Simulation summary

r2SCAN meta-GGA gives orthorhombic Ag3SeF2 (Immm) a resistivity–mean free path product along the worst axis of 263 ×10⁻¹⁶ Ω m².
r2SCAN meta-GGA gives tetragonal Mg3AgGa12 (P4/mmm) a resistivity–mean free path product along the worst axis of 10.1 ×10⁻¹⁶ Ω m².
r²SCAN+rVV10 predicts that tetragonal Th5GeSb4 (I4/m) has a resistivity–mean free path product along the worst axis of 18.6 ×10⁻¹⁶ Ω m².
r2SCAN meta-GGA gives trigonal Ti3PO2 (P-3m1) a resistivity–mean free path product along the worst axis of 23.0 ×10⁻¹⁶ Ω m².
r2SCAN meta-GGA predicts that monoclinic Ni2RhPt6 (C2/m) has a resistivity–mean free path product along the worst axis of 20.3 ×10⁻¹⁶ Ω m².
r²SCAN+U predicts that monoclinic Cs2NpV3F12 (C2/m) has a resistivity–mean free path product along the worst axis of 770 ×10⁻¹⁶ Ω m² and a current spin polarisation P of 100 %.
r2SCAN meta-GGA predicts that orthorhombic Nb12MoIn3 (Pmmm) has a resistivity–mean free path product along the worst axis of 19.0 ×10⁻¹⁶ Ω m².
r2SCAN meta-GGA gives orthorhombic La4In3Ge (Pmm2) a resistivity–mean free path product along the worst axis of 478 ×10⁻¹⁶ Ω m².